Computed values

Formula; Symmetry; System; Theory; Remark; Result
(101) tetragonal Nb-Rh compound Nb₂Rh surface; #140; 4.0 Å film; r2SCAN; -; computed energy band gap 0.00 eV
Pb4STeSe2; P21/m; -; HSE06; -; computed energy band gap 0.92 eV
Mg2Cd2ZnTe5; Cm; neutral Cu interstitial, 40-atom cell, from the pure elements; LDA; doubtful: it includes the strain energy of another functional's geometry; ΔEf 1.68 eV
monoclinic copper silicide (Cu₅Si); #8; Zn dopant on a Si site, 1 in 6; r2SCAN; -; electronic density of states near the Fermi level (within about 0.4 eV) 0.276 states/eV per atom